DFT results

According to rVV10, an As atom occupying a Se lattice site (As_Se) (site 2 of 4) in TiMo3Se8 [#187] (1/24 substitution) has an average DOS within approximately ±0.4 eV of the Fermi level of 0.324 states/eV per atom.
At the r2SCAN level, Sr2MgPd4Si3 [#115] shows an average DOS within approximately ±0.4 eV of the Fermi level of 0.490 states/eV per atom.
According to v2-sregTM, IrRuO4 [#14] has an average DOS within approximately ±0.4 eV of the Fermi level of 0.563 states/eV per atom.
According to PBEsol, Ti2WRu [#123] has an average DOS within approximately ±0.4 eV of the Fermi level of 0.820 states/eV per atom.
According to PBEsol, Fe3CoNi4 [#160] has an average DOS within approximately ±0.4 eV of the Fermi level of 1.342 states/eV per atom, an electron spin polarization in an energy window around EF of -23.26 % and a largest single-site spin moment (m_max) of 2.447 μ_B.
At the LDA level, a neutral Sn vacancy (site 3 of 6) in Sn2GeSi [Pm] (24-atom cell) (remark: doubtful) shows an average DOS within approximately ±0.4 eV of the Fermi level of 0.227 states/eV per atom.
According to HSE06, a Pb atom occupying a Sb lattice site (Pb_Sb) (5-fold site) in Sr2MgIr4Sb3 [#115] (1/12 substitution) has an average DOS within approximately ±0.4 eV of the Fermi level of 0.387 states/eV per atom.
At the HSE06 level, neutral Ge on the Ru site (Ge_Ru) in MgRuCoGe [#216] (32-atom host supercell) shows an average DOS within approximately ±0.4 eV of the Fermi level of 0.224 states/eV per atom.
According to HSE06, SrLaCu2As2 [P-3m1] has an average DOS within approximately ±0.4 eV of the Fermi level of 0.278 states/eV per atom.
At the SG4 level, TiGaAl [#141] shows an average DOS within approximately ±0.4 eV of the Fermi level of 0.445 states/eV per atom.
At the r²SCAN+rVV10 level, a Mn atom occupying an Ir lattice site (Mn_Ir) in Sr2CaLaIr [#123] (1/6 substitution) shows an average DOS within approximately ±0.4 eV of the Fermi level of 0.780 states/eV per atom, an electron spin polarization in an energy window around EF of -3.30 %, a net spin magnetization integrated over the cell of 3.724 μ_B and a largest single-site spin moment (m_max) of 3.927 μ_B.
According to SG4, Ti2TaMo6 [#12] has an average DOS within approximately ±0.4 eV of the Fermi level of 0.861 states/eV per atom.
At the WC level, a Sn atom occupying an In lattice site (Sn_In) in Au2Zn2In [#139] (1/5 substitution) shows an average DOS within approximately ±0.4 eV of the Fermi level of 0.304 states/eV per atom.
According to HSE06, neutral P on the Al site (P_Al) (site 5 of 5) in InAl5N5P [#156] (48-atom host supercell) has an average DOS within approximately ±0.4 eV of the Fermi level of 0.036 states/eV per atom.
According to MS1, Ag substituting for Mg (14-fold site) in BaMg6Sn2 [P4/mmm] (1 in 24) has an average DOS within approximately ±0.4 eV of the Fermi level of 0.338 states/eV per atom.
According to r2SCAN, ZrRuPdGa [#119] has an average DOS within approximately ±0.4 eV of the Fermi level of 0.320 states/eV per atom.
At the r2SCAN level, a neutral native Zn interstitial (Zn_i) in LaAg9Zn3 [#2] (26-atom host supercell) shows an average DOS within approximately ±0.4 eV of the Fermi level of 0.359 states/eV per atom.
According to HSE06, a neutral V vacancy (site 1 of 4) in V6WGe [Amm2] (32-atom cell) has an average DOS within approximately ±0.4 eV of the Fermi level of 0.627 states/eV per atom.
At the OFR2 level, Ba2V2O5 [#123] shows an average DOS within approximately ±0.4 eV of the Fermi level of 0.542 states/eV per atom.
According to MS2, a Zr atom occupying a Nb lattice site (Zr_Nb) in cubic Laves phase NbCr2 (1/8 substitution) has an average DOS within approximately ±0.4 eV of the Fermi level of 0.973 states/eV per atom.
According to HSE06, a neutral vacant Rh site (Va_Rh) in LaNiRhSn2 [#129] (30-atom host supercell) has an average DOS within approximately ±0.4 eV of the Fermi level of 0.417 states/eV per atom.
At the r²SCAN+rVV10 level, a Pb atom occupying a Cu lattice site (Pb_Cu) in Ba3Cu2Fe2O5Se2 [#69] (1/4 substitution) (remark: not the ground state) shows an average DOS within approximately ±0.4 eV of the Fermi level of 0.176 states/eV per atom, an electron spin polarization in an energy window around EF of -77.98 %, a net spin magnetization integrated over the cell of 18.88 μ_B and a largest single-site spin moment (m_max) of 3.777 μ_B.
At the AM05 level, YSc3Ni4 [#166] shows an average DOS within approximately ±0.4 eV of the Fermi level of 0.689 states/eV per atom.
According to HISS, Cd at a substitutional site (Cd_Bi) in bismuth-I (1/32 substitution) has an average DOS within approximately ±0.4 eV of the Fermi level of 0.183 states/eV per atom.
At the r2SCAN level, an Ag atom occupying a Ni lattice site (Ag_Ni) in SrNi2Ge [#194] (1/16 substitution) shows an average DOS within approximately ±0.4 eV of the Fermi level of 0.564 states/eV per atom.
At the r2SCAN level, a Fe atom occupying a Ni lattice site (Fe_Ni) in PtNiCu2 [#139] (1/8 substitution) (remark: doubtful) shows an average DOS within approximately ±0.4 eV of the Fermi level of 0.975 states/eV per atom, an electron spin polarization in an energy window around EF of -21.73 %, a net spin magnetization integrated over the cell of 5.493 μ_B and a largest single-site spin moment (m_max) of 3.425 μ_B.
At the HSE06 level, neutral Ca on the Mg site (Ca_Mg) in CaMgZn2Al2 [#164] (36-atom host supercell) shows an average DOS within approximately ±0.4 eV of the Fermi level of 0.317 states/eV per atom.
At the r2SCAN level, a neutral Zn vacancy (site 2 of 4) in Mg3IrZn8 [Cm] (36-atom cell) shows an average DOS within approximately ±0.4 eV of the Fermi level of 0.200 states/eV per atom.
According to HSEsol, LaYTe2O2 [#41] has an average DOS within approximately ±0.4 eV of the Fermi level of 0.133 states/eV per atom.
According to TM, a neutral Nb vacancy (12-fold site) in Nb3VRu4 [P4/mmm] (32-atom cell) has an average DOS within approximately ±0.4 eV of the Fermi level of 0.916 states/eV per atom.
At the r²SCAN+SOC level, a Sn atom occupying a Te lattice site (Sn_Te) in 1T-platinum ditelluride (Sn doping level: 2.78%) shows an average DOS within approximately ±0.4 eV of the Fermi level of 0.353 states/eV per atom.
According to HSE06, a neutral native Ag interstitial (Ag_i) in Ag6TeO8 [#148] (30-atom host supercell) has an average DOS within approximately ±0.4 eV of the Fermi level of 0.195 states/eV per atom.